Calculated properties

We ran PBEsol ΔSCF on r²SCAN+rVV10 geometries on a B atom (in BCl; bonded to Cl, and to 2 O of the surface) of the adsorbed product of the step O-H* + O-BCl2* → (O)2BCl* + HCl (earlier: BCl3 binds at O-H and loses Cl as HCl) on hydroxylated α-Al₂O₃(0001) surface with 15.3 bridging OH groups per nm² (adsorption density 0.73 nm⁻²) (remark: its lab check passed, but had no case like this; the product may have lower forms) and found that its B 1s BE (vs. E_vac of the adsorbate-free surface, one-point calibration to experiment) is 196.67 eV.